Simulation summary

## Fe6Si2B (21-30) surface in P-62m, hexagonal
DFT-r2SCAN results
surface energy: 2.40 J/m²

## NbTaCu6Te8 (110) surface in P-4m2, tetragonal
DFT-r2SCAN results
surface energy: 0.41 J/m²

## Ga6CaTe10 (11-1) surface in C2, monoclinic
r2SCAN+rVV10 results
surface energy: 0.33 J/m²

## Zn2GeSiAs4 in I-4, tetragonal
Boltzmann equation in r2SCAN results
share of the lattice thermal conductivity that is tunnelling between modes at 300 K by the Boltzmann equation in r2SCAN: 0.52 %
ratio of the best direction's lattice thermal conductivity to the worst's at 300 K by the Boltzmann equation in r2SCAN: 1.01
lattice thermal conductivity in its worst direction at 300 K by the Boltzmann equation in r2SCAN: 19.18 W/(m K)
mean width of the phonons, as a share of their frequency, at 300 K by the Boltzmann equation in r2SCAN: 0.54 %
mean lattice thermal conductivity in r2SCAN at 300 K: 19.3 W/(m K)

## Zn2RhBa3 in Pnma, orthorhombic
Meep, on r2SCAN results
wire-grid extinction ratio at 193 nm: 4.6 dB
wire-grid transmittance at 193 nm: 17 %

## BiTeSe in C2/m, monoclinic
DFT-r2SCAN results
density: 6.68 g/cm³
energy above competing phases: 42 meV/atom
cohesive energy: 2.64 eV/atom

## MgSc2Si2 (211) surface in P4/mbm, tetragonal
DFT-r2SCAN results
surface energy: 1.44 J/m²

## SnMg3Y4 in Im-3m, cubic
DFT-r2SCAN results
shear modulus: 31 GPa
Young's modulus: 79 GPa

## PbPd2K in Pmmn, orthorhombic
G0W0@r2SCAN results
lifetime of electrons at 2 eV by G0W0: 5.4 fs
inelastic mean free path of electrons at 2 eV by G0W0: 3.3 nm
inelastic mean free path of electrons at 5 eV by G0W0: 0.9 nm
lifetime of holes at 2 eV by G0W0: 5.2 fs
inelastic mean free path of holes at 2 eV by G0W0: 0.7 nm

## Rh2LaGe2 in I4/mmm, tetragonal
DFT-r2SCAN results
density: 8.70 g/cm³
energy above competing phases: -48 meV/atom
cohesive energy: 5.47 eV/atom
states at Fermi level: 0.49 per eV per atom

## Mg2GeS4 in I-4, tetragonal
DFT-r2SCAN results
magnetic moment: 0.00 μB per atom

## ZrOTe in P4/nmm
r2SCAN+rVV10 results
density: 6.53 g/cm³
energy above competing phases: 21 meV/atom
cohesive energy: 6.19 eV/atom

## Bi3SbSe6 in P21/m, monoclinic
DFT-HSE06 results
calculated band gap: 1.15 eV

## TaTlCl6 in C2/c, monoclinic
HSE06 with spin-orbit coupling where it matters, at 300 K results
density-of-states mass of the electrons in HSE06: 1.82 mₑ

## defect chalcopyrite HgGa2Te4 in I-4, (110) surface
DFT-r2SCAN results
remark: may be polar
surface energy: 0.37 J/m²

## epsilon-silver vanadium oxide in C2/m, monoclinic
an optimally tuned hybrid (PBE-based, with a spin-orbit correction) results
calculated excess of the least direct gap over the band gap, by the optimally tuned hybrid: 0.18 eV

## Zn4OS3 in P-43m, cubic
Boltzmann equation in the hybrid HSE06 results
share of the lattice thermal conductivity that is tunnelling between modes at 300 K by the Boltzmann equation in HSE06: 1.67 %
ratio of the best direction's lattice thermal conductivity to the worst's at 300 K by the Boltzmann equation in HSE06: 1.00
lattice thermal conductivity in its worst direction at 300 K by the Boltzmann equation in HSE06: 21.12 W/(m K)
mean width of the phonons, as a share of their frequency, at 300 K by the Boltzmann equation in HSE06: 2.39 %
mean lattice thermal conductivity at 300 K by the Boltzmann equation in HSE06: 21.12 W/(m K)
mean lattice thermal conductivity in HSE06 at 300 K in grains of 20 nm: 3.25 W/(m K)

## 2H-molybdenum disulfide
a thermal average over PBEsol's bands (fitted to HSE06's) results
holes' conductivity mass on HSE06's bands: 0.742 mₑ

## magnesium tetraboride in Pnma, orthorhombic
DFT-HSE06 results
calculated band gap: 0.69 eV

## FeB-type PtY
DFT-r2SCAN results
shear modulus: 35 GPa
Young's modulus: 95 GPa

## InGeO3 in P-31m, trigonal
DFT-r2SCAN results
electronic permittivity by r2SCAN: 3.83

## ZrSc3N4 in Cmmm, orthorhombic, wavelength: 633, thickness: 10
DFT-r2SCAN results
least plasma energy over polarisations: 4.96 eV
ratio of the second-greatest to the greatest of the three principal plasma energies: 1
width of the clear window above the lowest plasmon: 0.81 eV
reflectance at 633 nm: 1 %
plasmonic quality −ε1/ε2 at 633 nm: 0.00
lightness L*: 38

## double perovskite ScCa2SbO6
DFT-r2SCAN results
volume: 12.2 Å³ per atom

## sodium zinc antimonide in P4/nmm, tetragonal
DFT-r2SCAN results
bulk modulus: 34 GPa